compound	system	functional	remark	harmonic band position averaged over modes with intensities as weights [cm-1]	harmonic wavenumber with deuterium substituted for hydrogen [cm-1]
α-cristobalite SiO2(101) with a single-silanol density of 4.9 nm⁻²	band of the Si-O stretch of OH bonded to Si (mixed with the bend of OH bonded to Si; motion of the slab's own bonds; 9 modes per cell) at the reacting site before the step O-SiMe3* + AlCl3 → O-AlCl2* + SiMe3Cl (earlier: SiMe3(NMe2) binds at O-H and loses NMe2 as HNMe2), 1.6 nm² surface cell	r²SCAN+rVV10	such values missed their lab check in r2SCAN+rVV10	921	889